First-principles data

LiAgSnSb$_2$ [P$\bar{4}$m2] was studied in r2SCAN, where its near-Fermi-level density of states (DOS, window half-width ≈ 0.4 eV) equals 0.167 states/eV per atom. Ga substituting for Al in NiCuAl$_2$ [P4/mmm] (x_Ga = 12.5%) was studied in WC, where its near-Fermi-level density of states (DOS, window half-width ≈ 0.4 eV) equals 0.249 states/eV per atom.